crystal	symmetry	case	functional	remark	electron affinity [eV]	measured
Al2Cl5F	-	two-dimensional (2D) nanosheet	HSE06@PBE	doubtful	1.97	-
InTaS2Se2 (001) surface	P21/c, monoclinic	film thickness 9.5 Å	r2SCAN meta-GGA	-	4.66	-
HfZrN2Cl2	-	sheet	DFT (PBEsol)	-	4.54	-
Ge4H	-	sheet	LAK	-	3.68	-
InSc2BN4 (010) surface	Cm, monoclinic	film thickness 5.2 Å	DFT (PBE)	doubtful: the cells may differ in a second way, such as a distortion that only some of them made, so their differences needn't come from the stated change	3.27	-
ordered AlP0.5Sb0.5 (11-20) surface	R3m, rhombohedral	film thickness 8.3 Å	LAK	-	3.98	-
Na2PS3 (110) surface	C2/m, monoclinic	film thickness 16.7 Å	DFT (PBE)	-	2.16	-
indium aluminum phosphide (InAl2P3)	P3m1, trigonal	(11-20) surface plane, film thickness 6.0 Å	DFT (PBE)	-	4.89	-
chalcopyrite Ga0.5Al0.5P (110) surface	-	film thickness 9.6 Å	HSE06@PBE	-	4.32	-
Sb2Te3 (antimony telluride)	R-3m, rhombohedral	two-dimensional (2D) nanosheet, 2 monolayers	HSE06 hybrid DFT	-	4.24	-
ordered K0.4Na0.6Cl (100) surface	I4/mmm, tetragonal	film thickness 8.4 Å	r2SCAN0+D4	-	0.81	-
SnBiSbTe4	R3m, rhombohedral	two-dimensional (2D) nanosheet, layer count 1	DFT-LDA	doubtful	3.92	-
CoCl2	-	sheet	DFT (PBE)	-	5.70	-
TiS2 (titanium disulfide)	Pca21, orthorhombic	(110) surface plane, film thickness 12.7 Å	r2SCAN meta-GGA	-	4.94	-
GaS	-	sheet	PW91	-	3.52	-
barium lanthanum gallium oxide (BaLaGaO4)	I4mm, tetragonal	(100) surface plane, film thickness 4.0 Å	DFT (PBE)	-	1.75	-
InAlPAs (11-20) surface	R3m, rhombohedral	film thickness 6.1 Å	DFT-LDA	-	5.07	-
B1 cesium iodide (001) surface	-	film thickness 11.7 Å	DFT (PBE)	-	0.99	CsI (Pm-3m): electron affinity = 0.1 eV
yttrium scandium indium nitride (Y2ScInN4)	I-4m2, tetragonal	(100) surface plane, film thickness 7.2 Å	DFT-LDA	-	3.02	-
SrCd2Sb2	P-3m1	(11-20) surface, 7.2 Å film	DFT (PBEsol)	-	3.45	-
PbSi5C6 (10-10) surface	P31m, trigonal	film thickness 4.8 Å	DFT-LDA	-	5.53	-
tetragonal CsAuBr3 (100) surface	-	film thickness 15.9 Å	revTPSS	-	5.10	-
KScO2	R-3m	(11-20) surface, 9.6 Å film	DFT (PBEsol)	-	1.07	-
In2S3 (indium sulfide)	R-3m, rhombohedral	two-dimensional (2D) nanosheet, 2 monolayers	r2SCAN+D4	-	5.82	-